{"compound": "orthorhombic Ag3Sn(100) surface", "system": "4.8 Å film", "method": "DFT-PBEsol", "surface energy γ [J/m^2]": 0.79}
{"compound": "CaCu4Zn4", "system": "thin (101)-oriented layer, about 11 Å thick (on the ordered crystal's own axes), with Mn for the outermost Cu", "method": "DFT (r2SCAN)", "DOS near EF (about ±0.2 eV) [states/eV per atom]": 0.445, "spin polarization near EF [%]": -6.84, "largest atomic spin magnetic moment [μB]": 4.343}